compound	case	theory	C_Q(⁶⁹Ga) [MHz]	net unpaired spin inside the atomic Voronoi polyhedron [electrons]
wurtzite GaN	Zn_Ga-Zn_Ga associate, charge -1, spin 1/2, about Cs symmetry, nucleus: Ga with 4 N at 1.92 to 1.95 Å, 3.7 Å from the atom with the most spin, mean of 2 alike	DD-PBE0 on HSE06 geometries	-6.53	-0.002